rVV10 predicts that Mo$_2$TiWS$_8$ (Pmm2) has an electronic DOS in a window of about ±0.4 eV centered on the Fermi energy of 0.330 states/eV per atom.